DFT results

formula	space group	theory	calculated VBM–CBM gap [eV]
cubic CuAgSb	F-43m, cubic	HISS	0.0
Au7Si	Fm-3m	HSE	0.0
monoclinic GaCu2Sr	C2/m, monoclinic	HSE	0.0
L12 Ir3Sc	Pm-3m, cubic	LDA	0.0
tetragonal CuRu3Si2	P4/mmm, tetragonal	HSE	0.0
tetragonal Ga8NP7	P-4m2, tetragonal	evGW0@r2SCAN	1.4
Cs2SrS2O8	R-3m	RS-DDH	9.5
tetragonal Al2GeS	I-42d, tetragonal	HSE	1.8